Calculated properties

* monoclinic Y$_2$NiGa [P2$_1$/m]: r2SCAN crystal density 5.74 g/cm^3, decomposition energy ΔE$_d$ (compound minus competing phases) 28 meV per atom, cohesive energy of the solid 4.47 eV/atom, N(E$_F$) 0.66 per eV per atom
* rhombohedral Pb$_4$Bi [R$\bar{3}$m]: r2SCAN crystal density 11.01 g/cm^3, decomposition energy ΔE$_d$ (compound minus competing phases) 48 meV per atom, cohesive energy of the solid 2.66 eV/atom, N(E$_F$) 0.52 per eV per atom
* orthorhombic Tb$_2$FeC$_4$ [Ibam]: r²SCAN+rVV10 crystal density 7.77 g/cm^3, decomposition energy ΔE$_d$ (compound minus competing phases) -5 meV per atom, N(E$_F$) 0.04 per eV per atom
* Cs3As5O9 [P31m]: r2SCAN crystal density 3.94 g/cm^3, decomposition energy ΔE$_d$ (compound minus competing phases) -24 meV per atom, cohesive energy of the solid 3.98 eV/atom
* LiScO2 [I41/amd]: r2SCAN crystal density 3.44 g/cm^3, decomposition energy ΔE$_d$ (compound minus competing phases) -67 meV per atom, cohesive energy of the solid 6.07 eV/atom
* GdIr3B2 [P6/mmm]: r2SCAN crystal density 15.55 g/cm^3, decomposition energy ΔE$_d$ (compound minus competing phases) 15 meV per atom, cohesive energy of the solid 7.03 eV/atom, N(E$_F$) 0.36 per eV per atom
* Fe3Al3Si2 [P-1]: r2SCAN crystal density 5.07 g/cm^3, decomposition energy ΔE$_d$ (compound minus competing phases) 95 meV per atom, cohesive energy of the solid 4.45 eV/atom, N(E$_F$) 0.33 per eV per atom
* orthorhombic barium orthosilicate: r2SCAN crystal density 5.44 g/cm^3, decomposition energy ΔE$_d$ (compound minus competing phases) -76 meV per atom, cohesive energy of the solid 6.14 eV/atom; vs experiment: density = 5.48 g/cm³ (Eu2+-activated phosphor)
* Sr2ThO4 [Pbam]: r2SCAN crystal density 6.56 g/cm^3, decomposition energy ΔE$_d$ (compound minus competing phases) 28 meV per atom, cohesive energy of the solid 6.46 eV/atom
* rhombohedral aluminum sulfide (Al$_2$S$_3$) [R$\bar{3}$c]: r2SCAN crystal density 2.89 g/cm^3, cohesive energy of the solid 4.42 eV/atom; vs experiment: density = 2.36 g/cm³ (γ); Al2S3 (P61): cohesive energy = 4.59 eV per atom (heats of formation)
* rhombohedral BiScS$_3$ [R3c]: r2SCAN crystal density 4.84 g/cm^3, decomposition energy ΔE$_d$ (compound minus competing phases) 38 meV per atom, cohesive energy of the solid 4.31 eV/atom
* La2Ni2Sn [Immm]: r2SCAN crystal density 7.66 g/cm^3, decomposition energy ΔE$_d$ (compound minus competing phases) 47 meV per atom, cohesive energy of the solid 4.60 eV/atom, N(E$_F$) 0.45 per eV per atom
* rhombohedral Cd$_4$ZnTe$_5$ [R3m]: r2SCAN crystal density 5.66 g/cm^3, decomposition energy ΔE$_d$ (compound minus competing phases) 14 meV per atom, cohesive energy of the solid 2.26 eV/atom
* trigonal La$_2$AgIn$_3$ [P3m1]: r2SCAN crystal density 7.25 g/cm^3, decomposition energy ΔE$_d$ (compound minus competing phases) -16 meV per atom, cohesive energy of the solid 3.62 eV/atom, N(E$_F$) 0.12 per eV per atom
* alpha-boron oxide [P3$_1$21]: r2SCAN crystal density 2.52 g/cm^3, decomposition energy ΔE$_d$ (compound minus competing phases) -1284 meV per atom, cohesive energy of the solid 6.72 eV/atom; vs experiment: density = 2.56 g/cm³ (B2O3-I (hexagonal)), cohesive energy = 6.4718 eV per atom (hexagonal, 0 K)
* tetragonal HoHfGe [P4/nmm]: r2SCAN crystal density 10.26 g/cm^3, N(E$_F$) 0.61 per eV per atom
* Sn2O3 [P21/c]: optB86b-vdW crystal density 6.19 g/cm^3, decomposition energy ΔE$_d$ (compound minus competing phases) 2 meV per atom
* triclinic Hg$_8$Cd$_7$MoTe$_8$S$_8$ [P1]: r²SCAN+rVV10 crystal density 6.61 g/cm^3, cohesive energy of the solid 2.36 eV/atom
* rhombohedral PbSnTe$_2$ [R$\bar{3}$m]: r2SCAN crystal density 7.16 g/cm^3, decomposition energy ΔE$_d$ (compound minus competing phases) 4 meV per atom, cohesive energy of the solid 3.02 eV/atom
* tetragonal Cu$_5$Sn$_7$ [I4mm]: r²SCAN+rVV10 crystal density 7.96 g/cm^3, decomposition energy ΔE$_d$ (compound minus competing phases) 138 meV per atom, cohesive energy of the solid 3.62 eV/atom, N(E$_F$) 0.35 per eV per atom
* orthorhombic tin monoxide (SnO) [Cmce]: optB86b-vdW crystal density 6.28 g/cm^3, decomposition energy ΔE$_d$ (compound minus competing phases) 120 meV per atom; vs experiment: SnO (tetragonal, P4/nmm): density = 6.446 g/cm³ (273 K)
* HfZr7Mo16O64 [C2/m]: rev-vdW-DF2 crystal density 4.01 g/cm^3, decomposition energy ΔE$_d$ (compound minus competing phases) 13 meV per atom
* Zr2PTe2 [R-3m]: r²SCAN+D4 crystal density 6.12 g/cm^3, decomposition energy ΔE$_d$ (compound minus competing phases) -22 meV per atom, N(E$_F$) 0.33 per eV per atom
* rhombohedral PtSnSi [R$\bar{3}$m]: r2SCAN crystal density 9.55 g/cm^3, decomposition energy ΔE$_d$ (compound minus competing phases) 32 meV per atom, cohesive energy of the solid 4.96 eV/atom, N(E$_F$) 0.35 per eV per atom
* K2(NO2)(NO3) [P1]: r²SCAN+rVV10 crystal density 2.24 g/cm^3, decomposition energy ΔE$_d$ (compound minus competing phases) 26 meV per atom, cohesive energy of the solid 3.91 eV/atom
* rhombohedral Ba$_2$Co$_3$O$_8$ [R$\bar{3}$m]: r2SCAN crystal density 5.61 g/cm^3, decomposition energy ΔE$_d$ (compound minus competing phases) 194 meV per atom, cohesive energy of the solid 4.81 eV/atom
* cubic tetracalcium trialuminate (Ca$_4$Al$_6$O$_{13}$) [I$\bar{4}$3m]: r2SCAN crystal density 2.59 g/cm^3, decomposition energy ΔE$_d$ (compound minus competing phases) 38 meV per atom, cohesive energy of the solid 6.19 eV/atom; vs experiment: density = 2.5 g/cm³ (sodalite type, single crystal, directly measured density)
* rhombohedral Ge$_3$Te$_4$ [R$\bar{3}$m]: optB88-vdW crystal density 6.11 g/cm^3, decomposition energy ΔE$_d$ (compound minus competing phases) 39 meV per atom, N(E$_F$) 0.69 per eV per atom
* Ba(O2)2 [C2/c]: r2SCAN crystal density 4.63 g/cm^3, decomposition energy ΔE$_d$ (compound minus competing phases) 58 meV per atom, cohesive energy of the solid 3.89 eV/atom
* BaMg2O3 [P-3m1]: r2SCAN crystal density 5.11 g/cm^3, decomposition energy ΔE$_d$ (compound minus competing phases) 339 meV per atom, cohesive energy of the solid 4.90 eV/atom
* tetragonal FeIn$_8$Ga$_7$Sb$_{16}$ [I$\bar{4}$2m]: r²SCAN+rVV10 crystal density 5.64 g/cm^3, decomposition energy ΔE$_d$ (compound minus competing phases) 55 meV per atom, cohesive energy of the solid 3.01 eV/atom, N(E$_F$) 0.00 per eV per atom
* 2H-WS2 [P63/mmc]: r²SCAN+D4 crystal density 7.53 g/cm^3, decomposition energy ΔE$_d$ (compound minus competing phases) -921 meV per atom; vs experiment: density = 7.5 g/cm³ (hexagonal, 298 K)